{"compound": "ordered Hf0.5Zr0.5C", "space_group": "P-3m1, trigonal", "system": "neutral zirconium self-interstitial, 36-atom cell, from the pure elements", "method": "PET-OMat-S (machine-learned potential)", "formation energy [eV]": 8.59}
{"compound": "PdCuZn2", "space_group": "P4/mmm, tetragonal", "system": "neutral missing palladium atom, 32-atom cell, from the pure elements", "method": "SevenNet-0 (machine-learned potential)", "formation energy [eV]": 1.52}
{"compound": "Ni2GaGeO6", "space_group": "R3", "system": "neutral O vacancy (site 1 of 2), 40-atom cell, from the pure elements", "method": "r2SCAN", "formation energy [eV]": 3.26}
{"compound": "Na5GaGe2", "space_group": "P21/m, monoclinic", "system": "neutral missing sodium atom (13-fold site), 32-atom cell, from the pure elements", "method": "r2SCAN", "formation energy [eV]": 1.07}
{"compound": "PtSe", "space_group": "P42/m", "system": "neutral Pt vacancy (site 1 of 3), 32-atom cell, Pt-rich", "method": "SevenNet-l3i5 (machine-learned potential)", "formation energy [eV]": 0.79}
{"compound": "Pd11In5", "space_group": "P2/m, monoclinic", "system": "neutral missing palladium atom (site 2 of 7), 32-atom cell, In-rich", "method": "PBEsol", "formation energy [eV]": 0.55}
{"compound": "Ag2CdP2S6", "system": "neutral phosphorus-on-silver antisite defect in a sheet, 33-atom cell, from the pure elements", "method": "PET-OMat-S (machine-learned potential)", "formation energy [eV]": 2.10}
{"compound": "HfZrAuAg", "space_group": "P4mm", "system": "neutral Hf vacancy, 32-atom cell, from the pure elements", "method": "r2SCAN+SOC", "remark": "doubtful: it includes the strain energy of another functional's geometry", "formation energy [eV]": 3.30}
{"compound": "Ti3SiGe2", "space_group": "P63/mmc, hexagonal", "system": "neutral missing titanium atom (next to 6 Ge), 36-atom cell, from the pure elements", "method": "r2SCAN", "formation energy [eV]": 3.49}
{"compound": "HfRh2Cu", "space_group": "P4/mmm, tetragonal", "system": "neutral hafnium-on-copper antisite defect, 32-atom cell, from the pure elements", "method": "r2SCAN", "formation energy [eV]": -1.29}
{"compound": "Rh4NiZnIn2", "space_group": "P4/mmm, tetragonal", "system": "neutral indium-on-zinc antisite defect, 32-atom cell, from the pure elements", "method": "r2SCAN+rVV10", "formation energy [eV]": -0.05}
{"compound": "CsPd2F5", "space_group": "C2/c", "system": "neutral F vacancy (site 1 of 2), 32-atom cell, from the pure elements", "method": "rev-vdW-DF2", "remark": "doubtful: it includes the strain energy of another functional's geometry", "formation energy [eV]": 2.52}
{"compound": "Ti3TaSn2", "space_group": "P-3m1, trigonal", "system": "neutral tin-on-tantalum antisite defect, 54-atom cell, from the pure elements", "method": "PBEsol", "formation energy [eV]": 0.94}
{"compound": "Zr4AlGe7", "space_group": "C2, monoclinic", "system": "neutral aluminum-on-germanium antisite defect (site 5 of 5), 48-atom cell, from the pure elements", "method": "PBEsol", "remark": "doubtful: it relaxed to a cell whose proportions differ from the given one's by over 8%", "formation energy [eV]": 0.34}
{"compound": "Y2GaSi2", "space_group": "P4/mbm, tetragonal", "system": "neutral interstitial hydrogen atom, 30-atom cell, from the pure elements", "method": "LDA", "remark": "doubtful: it includes the strain energy of another functional's geometry", "formation energy [eV]": -0.08}
{"compound": "KLiZnTe2", "space_group": "I-4m2, tetragonal", "system": "neutral missing potassium atom, 25-atom cell, from the pure elements", "method": "PET-OMat-S (machine-learned potential)", "formation energy [eV]": 2.18}